Computed values

HSE06 hybrid DFT run on LiBaScCl6 (P-31c) finished: computed least direct gap = 5.76 eV, computed band gap with spin-orbit coupling = 5.71 eV
r2SCAN+rVV10 run on C36H22F10 (P-1, #2) finished: energy above hull = 292 meV/atom, cohesive energy = 5.23 eV/atom, density = 1.60 g/cm³
r2SCAN+rVV10 run on strontium scandium bismuth phosphide (Sr2Sc2Bi2P) (I4/mmm, #139) finished: mean interband ε2 from 800 to 2500 nm = 7.4
r2SCAN+rVV10 run on Ba2ZnN (Pnma) finished: states at the Fermi level per eV per atom of its element (Ba 5d) = 0.60, states at the Fermi level per eV per atom of its element (Zn 3d) = 0.008, states at the Fermi level per eV per atom of its element (N 2p) = 0.17
r2SCAN+rVV10 run on gold tantalum sulfide (AuTa2S6) (C2/m, #12) finished: states at the Fermi level per eV per atom of its element (Au 5d) = 0.28, states at the Fermi level per eV per atom of its element (Ta 5d) = 0.35, states at the Fermi level per eV per atom of its element (S 3p) = 0.17
r2SCAN meta-GGA run on intermetallic InGa4Bi (P6/mmm, #191) finished: interband ε2 (3 eV) = 13, interband ε2 (5 eV) = 2.6
r2SCAN meta-GGA run on Sr3GaRhO6 (R-3c) finished: mean Bader charge (Sr) = 1.59 e, mean Bader charge (Ga) = 1.85 e, mean Bader charge (Rh) = 1.20 e, mean Bader charge (O) = -1.30 e
HSE06 hybrid DFT run on strontium zinc fluoride (SrZn2F7) (Cmmm, #65) finished: computed band gap = 0.0 eV
r2SCAN meta-GGA run on magnesium aluminum germanide (Mg16Al12Ge) (R3m, #160) finished: plasma frequency = 3.77 eV, rms Fermi velocity = 5.72 ×10⁵ m/s, resistivity times mean free path = 22.2 ×10⁻¹⁶ Ω m², lowest plasma frequency = 3.64 eV, highest plasma frequency = 3.84 eV, resistivity times mean free path along best axis = 21.7 ×10⁻¹⁶ Ω m²
r2SCAN meta-GGA run on Sc(SO4)Cl (P4/nmm, #129) finished: field gradient Vzz (O) = 14.0 ×10²¹ V/m², field gradient's asymmetry (O) = 0.08, quadrupole coupling size (O) = 8.66 MHz, highest NQR line (O) = 2.60 MHz
r2SCAN shifted to the HSE06 gap run on francium barium niobium oxide (Fr2BaNb2O7) (C2/m, #12) finished: onset of direct absorption at 1 per μm = 4.58 eV, computed onset above band gap = 1.09 eV, onset of direct absorption at 10 per μm = 4.89 eV, direct absorption at 589 nm = 0.00 per μm, efficiency of an ideal solar cell 0.5 μm thick by direct absorption = 0.0 %
r2SCAN+rVV10 run on barium tin sulfide (BaSnS2) (Pm, #6) finished: distance to the next valence band = 1.90 eV
r2SCAN meta-GGA run on Y(HF)(BF4)2F (P21/m) finished: energy above hull = 0.0 meV/atom, cohesive energy = 5.25 eV/atom, density = 3.22 g/cm³
r2SCAN+rVV10 run on Ca2Y4Sb3N2 (I4/mmm) finished: electrons per atom (filled shells, Y 4d) = 1.8, band centre from the Fermi level (filled shells, Y 4d) = -3.13 eV, electrons per atom (filled shells, Sb 5s) = 1.6, band centre from the Fermi level (filled shells, Sb 5s) = -9.70 eV, electrons per atom (filled shells, Sb 5p) = 4.3, band centre from the Fermi level (filled shells, Sb 5p) = -2.81 eV
r2SCAN meta-GGA run on cobalt tin boride (Co6Sn5B2) (P-62m, #189) finished: computed band gap = 0.0 eV
r2SCAN+rVV10 run on francium silver thorium telluride (FrAgThTe3) (Cmcm, #63) finished: field gradient Vzz (Fr) = 9.43 ×10²¹ V/m², field gradient's asymmetry (Fr) = 0.32, field gradient Vzz (Ag) = -1.32 ×10²¹ V/m², field gradient's asymmetry (Ag) = 0.52, field gradient Vzz (Th) = 8.19 ×10²¹ V/m², field gradient's asymmetry (Th) = 0.17